At the r2SCAN+rVV10 level, one CO molecule in amorphous Si44N62H26 (a model of SiN:H at 20 at.% H concentration) (TS structure at one cell's bottleneck, ring: 9 Si and 9 N, center to nearest atom of undisturbed glass: 1.26 Å, shortest contact: O–H 2.07 Å) (remark: the glass is a bond-switching model; for the intact gas, which may also react with the glass) shows a rigid-host harmonic ω_max of the guest of 1980 cm⁻¹, a 2nd highest harmonic frequency from the guest-only partial Hessian of 430 cm⁻¹, a 3rd highest harmonic frequency of the guest (host atoms fixed) of 340 cm⁻¹, a harmonic vibrational frequency of the guest's 4th highest mode with the glass atoms frozen of 240 cm⁻¹ and a harmonic vibrational frequency of the guest's 5th highest mode with the glass atoms frozen of 220 cm⁻¹. At the r2SCAN+rVV10 level, one triplet O2 molecule in phosphosilicate glass with one P to eight Si (modelled as Si32P4O74) (at one cell's bottleneck, in a ring of 9 Si, 1 P and 10 O atoms, centred 1.44 Å from the nearest atom of the undisturbed glass, closest contact O to O 2.55 Å, at the transition state) (remark: the glass is a bond-switching model; the search can miss sites where the gas takes an electron or reacts) shows a rigid-host harmonic ω_max of the guest of 1640 cm⁻¹, a 2nd highest harmonic frequency from the guest-only partial Hessian of 250 cm⁻¹, a 3rd highest harmonic frequency of the guest (host atoms fixed) of 230 cm⁻¹, a harmonic vibrational frequency of the guest's 4th highest mode with the glass atoms frozen of 190 cm⁻¹ and a harmonic vibrational frequency of the guest's 5th highest mode with the glass atoms frozen of 100 cm⁻¹. At the r2SCAN+rVV10 level, one H2O molecule in hydrogenated a-SiCN containing 21 atom % H (Si46N32C26H28 supercell) (transition structure at the bottleneck site of one cell, centred 1.71 Å from the nearest atom of the original gas-free glass, encircled by 11 Si, 5 C and 6 N ring atoms, nearest contact hydrogen to hydrogen at 1.60 Å) (remark: the glass is a bond-switching model; for the intact gas, which may also react with the glass) shows a harmonic vibrational frequency of the guest's 7th highest mode with the glass atoms frozen of 320 cm⁻¹ and a harmonic vibrational frequency of the guest's 8th highest mode with the glass atoms frozen of 160 cm⁻¹. At the r2SCAN+rVV10 level, one HCl molecule in borophosphosilicate glass (Si28B6P4O75, B:P:Si = 3:2:14) (geometry: transition state, site: bottleneck of one cell, ring atoms: 8 Si, 2 B, 1 P, 11 O, center to nearest atom of undisturbed glass: 1.31 Å, closest contact: H–O 2.19 Å) (remark: the glass is a bond-switching model; for the intact gas, which may also react with the glass) shows a rigid-host harmonic ω_max of the guest of 2850 cm⁻¹, a 2nd highest harmonic frequency from the guest-only partial Hessian of 490 cm⁻¹, a 3rd highest harmonic frequency of the guest (host atoms fixed) of 350 cm⁻¹, a harmonic vibrational frequency of the guest's 4th highest mode with the glass atoms frozen of 210 cm⁻¹ and a harmonic vibrational frequency of the guest's 5th highest mode with the glass atoms frozen of 110 cm⁻¹.